First-principles data

With HSE06 with spin–orbit coupling, we obtain for conduction electrons in SrCaGeS4 [P2_1/m] a thermoelectric power (TEP) at 300 K with doping of 1e+18 per cubic centimetre of -480 μV K⁻¹, a thermoelectric power (TEP) at 300 K with doping of 1e+19 per cubic centimetre of -286 μV K⁻¹, a thermoelectric power (TEP) at 300 K with doping of 1e+20 per cubic centimetre of -123 μV K⁻¹ and a thermoelectric power (TEP) at 300 K with doping of 1e+21 per cubic centimetre of -64 μV K⁻¹.
Calculations on conduction electrons in CaMoO4 [I4_1/amd] with HSE06 with spin–orbit coupling yield a thermoelectric power (TEP) at 300 K with doping of 1e+18 per cubic centimetre of -514 μV K⁻¹, a thermoelectric power (TEP) at 300 K with doping of 1e+19 per cubic centimetre of -318 μV K⁻¹, a thermoelectric power (TEP) at 300 K with doping of 1e+20 per cubic centimetre of -139 μV K⁻¹ and a thermoelectric power (TEP) at 300 K with doping of 1e+21 per cubic centimetre of -37 μV K⁻¹.
Calculations on hole transport in half-Heusler TiPtSn [F-43m] with r2SCAN with spin–orbit coupling (remark: The undoped crystal's own electrons and holes change the coefficient by 10 μV/K or more up to 10¹⁸ per cm³ at 600 K and up to 10¹⁹ at 900 K, and the second set's often at heavier doping and lower temperature too. Those values hang on the gap, and on giving electrons and holes the same relaxation time) yield a thermoelectric power (TEP) at 300 K with doping of 1e+18 per cubic centimetre of 607 μV K⁻¹, a thermoelectric power (TEP) at 300 K with doping of 1e+19 per cubic centimetre of 410 μV K⁻¹, a thermoelectric power (TEP) at 300 K with doping of 1e+20 per cubic centimetre of 219 μV K⁻¹ and a thermoelectric power (TEP) at 300 K with doping of 1e+21 per cubic centimetre of 73 μV K⁻¹.
With HSE06 with spin–orbit coupling, we obtain for hole transport in C6H3Li2N3O7 [P2_1] (remark: The holes are so heavy that they may hop rather than move in bands, which the calculation assumes) a thermoelectric power (TEP) at 300 K with doping of 1e+18 per cubic centimetre of 722 μV K⁻¹, a thermoelectric power (TEP) at 300 K with doping of 1e+19 per cubic centimetre of 524 μV K⁻¹, a thermoelectric power (TEP) at 300 K with doping of 1e+20 per cubic centimetre of 327 μV K⁻¹ and a thermoelectric power (TEP) at 300 K with doping of 1e+21 per cubic centimetre of 135 μV K⁻¹.
With HSE06 with spin–orbit coupling, we obtain for hole transport in ordered CuAlSe0.5S1.5 [C2] a thermoelectric power (TEP) at 300 K with doping of 1e+18 per cubic centimetre of 515 μV K⁻¹, a thermoelectric power (TEP) at 300 K with doping of 1e+19 per cubic centimetre of 322 μV K⁻¹, a thermoelectric power (TEP) at 300 K with doping of 1e+20 per cubic centimetre of 163 μV K⁻¹ and a thermoelectric power (TEP) at 300 K with doping of 1e+21 per cubic centimetre of 87 μV K⁻¹.
Calculations on hole transport in Sr2PdZrO6 [P2_1/c] with r2SCAN with spin–orbit coupling (remark: The undoped crystal's own electrons and holes change the coefficient by 10 μV/K or more up to 10¹⁸ per cm³ at 900 K, and the second set's often at heavier doping and lower temperature too. Those values hang on the gap, and on giving electrons and holes the same relaxation time. r2SCAN usually makes a gap too narrow. HSE06 gives these bands a gap of 2.92 eV) yield a thermoelectric power (TEP) at 300 K with doping of 1e+18 per cubic centimetre of 753 μV K⁻¹, a thermoelectric power (TEP) at 300 K with doping of 1e+19 per cubic centimetre of 555 μV K⁻¹, a thermoelectric power (TEP) at 300 K with doping of 1e+20 per cubic centimetre of 359 μV K⁻¹ and a thermoelectric power (TEP) at 300 K with doping of 1e+21 per cubic centimetre of 181 μV K⁻¹.
Calculations on conduction electrons in Ag2CuTaTe4 [P-42m] with HSE06 with spin–orbit coupling yield a thermoelectric power (TEP) at 300 K with doping of 1e+18 per cubic centimetre of -582 μV K⁻¹, a thermoelectric power (TEP) at 300 K with doping of 1e+19 per cubic centimetre of -385 μV K⁻¹, a thermoelectric power (TEP) at 300 K with doping of 1e+20 per cubic centimetre of -198 μV K⁻¹ and a thermoelectric power (TEP) at 300 K with doping of 1e+21 per cubic centimetre of -73 μV K⁻¹.
Calculations on hole transport in CeTi2O6 [C2/c] with r2SCAN with spin–orbit coupling yield a thermoelectric power (TEP) at 300 K with doping of 1e+18 per cubic centimetre of 722 μV K⁻¹, a thermoelectric power (TEP) at 300 K with doping of 1e+19 per cubic centimetre of 524 μV K⁻¹, a thermoelectric power (TEP) at 300 K with doping of 1e+20 per cubic centimetre of 328 μV K⁻¹ and a thermoelectric power (TEP) at 300 K with doping of 1e+21 per cubic centimetre of 152 μV K⁻¹.
With r2SCAN with spin–orbit coupling, we obtain for electrons in CdBeSe2 [Cm] a thermoelectric power (TEP) at 300 K with doping of 1e+18 per cubic centimetre of -277 μV K⁻¹, a thermoelectric power (TEP) at 300 K with doping of 1e+19 per cubic centimetre of -110 μV K⁻¹ and a thermoelectric power (TEP) at 300 K with doping of 1e+20 per cubic centimetre of -29 μV K⁻¹.
Calculations on conduction electrons in Lu3NbO7 [P-1] with r2SCAN with spin–orbit coupling yield a thermoelectric power (TEP) at 300 K with doping of 1e+18 per cubic centimetre of -655 μV K⁻¹, a thermoelectric power (TEP) at 300 K with doping of 1e+19 per cubic centimetre of -457 μV K⁻¹, a thermoelectric power (TEP) at 300 K with doping of 1e+20 per cubic centimetre of -260 μV K⁻¹ and a thermoelectric power (TEP) at 300 K with doping of 1e+21 per cubic centimetre of -81 μV K⁻¹.
With r2SCAN with spin–orbit coupling, we obtain for hole transport in LaCuO2 [P6_3/mmc] a thermoelectric power (TEP) at 300 K with doping of 1e+18 per cubic centimetre of 796 μV K⁻¹, a thermoelectric power (TEP) at 300 K with doping of 1e+19 per cubic centimetre of 598 μV K⁻¹, a thermoelectric power (TEP) at 300 K with doping of 1e+20 per cubic centimetre of 402 μV K⁻¹ and a thermoelectric power (TEP) at 300 K with doping of 1e+21 per cubic centimetre of 223 μV K⁻¹.
With HSE06 with spin–orbit coupling, we obtain for holes in HfZrO4 [P4/nbm] a thermoelectric power (TEP) at 300 K with doping of 1e+18 per cubic centimetre of 805 μV K⁻¹, a thermoelectric power (TEP) at 300 K with doping of 1e+19 per cubic centimetre of 607 μV K⁻¹, a thermoelectric power (TEP) at 300 K with doping of 1e+20 per cubic centimetre of 410 μV K⁻¹ and a thermoelectric power (TEP) at 300 K with doping of 1e+21 per cubic centimetre of 222 μV K⁻¹.